Calculations on the (100) surface of Sc2TiO5 [Cmcm] with r2SCAN yield a specific surface energy of 1.0 J m-2.
Calculations on trigonal Ti₃NbIn₂N₂(0001) [P3m1] with r2SCAN yield a specific surface energy of 1.8 J m-2.
Calculations on monoclinic Mn₄FeGa(001) [Cm] with r2SCAN yield a specific surface energy of 1.7 J m-2.
Calculations on a (221)-oriented surface of cubic MgF₂ (magnesium fluoride) [Pa3̄] with r2SCAN+rVV10 yield a specific surface energy of 1.0 J m-2.
Calculations on a (001)-oriented surface of tetragonal BaS₃ (barium trisulfide) [P4̄2₁m] with r2SCAN+rVV10 yield a specific surface energy of 0.6 J m-2.
With r2SCAN, we obtain for hexagonal Y₅Pb₃(0001) [P6₃/mcm] a specific surface energy of 1.0 J m-2.
With r2SCAN, we obtain for the (10-12) surface of V4GaAlN2 [P-6m2] a specific surface energy of 1.9 J m-2.
With r2SCAN, we obtain for the (310) surface of Mn2Ga5 [P4/mbm] a specific surface energy of 1.0 J m-2.
Calculations on hexagonal Cu₅Al(112̄1) [P6̄2m] with r2SCAN yield a specific surface energy of 1.7 J m-2.
Calculations on the (230) surface of Sc2BiTe [Pbcm] with r2SCAN+rVV10 yield a specific surface energy of 1.0 J m-2.
Calculations on tetragonal La₃SnO₂(100) [I4/mmm] with r2SCAN yield a specific surface energy of 0.8 J m-2.
Calculations on the (103) surface of HgBeSe2 [I-42d] with r2SCAN yield a specific surface energy of 0.4 J m-2.
Calculations on cubic V₆IrGa(210) [Pm3̄] with r2SCAN yield a specific surface energy of 2.8 J m-2.
Calculations on cubic HfNi₄Pd(331) [F4̄3m] (nonmagnetic calculation) with PBEsol yield a specific surface energy of 2.6 J m-2.
With r2SCAN, we obtain for the (011) surface of Ce3Ag4Sn4 [Immm] a specific surface energy of 1.0 J m-2.
With r2SCAN, we obtain for a (110)-oriented surface of cubic HgIn₂S₄ (mercury indium sulfide) [Fd3̄m] (remark: may be polar) a specific surface energy of 0.5 J m-2.